| Formula | Space group | Functional | Result |
|---|---|---|---|
| TiIrO$_{4}$ | Pmmm | SevenNet-l3i5 (machine-learned potential) | maximum phonon frequency at Γ (simulation cell) 716.8 cm^-1; energy difference ΔE with respect to the I41md ordered configuration -8.708 meV per atom |
| Co2FeSi | Pm-3m | SevenNet-l3i5 (machine-learned potential) | maximum phonon frequency at Γ (simulation cell) 255.1 cm^-1; energy difference ΔE with respect to the Fm$\bar{3}$m ordered configuration 38.74 meV per atom |